non-crystalline InGaZnO$_{4}$, Ga atom (bonded to 4 O; 3.94 Å from the defect) at an O vacancy holding one H (charge +1; as H on metal; the missing O was bonded to 1 In, 1 Ga and 2 Zn; nearest metals Ga at 1.9 Å, In at 2.3 Å, Zn at 2.6 Å, Zn at 3.1 Å and In at 3.6 Å) by HSE06 on r2SCAN geometries (remark: such values missed their lab check; a learned potential made the glass; includes a lasting rearrangement of the glass) -> NQCC C_Q for Ga-71 18.7 MHz